[r2SCAN] Zn3S2Se in P3m1: volume per atom = 21 A^3/atom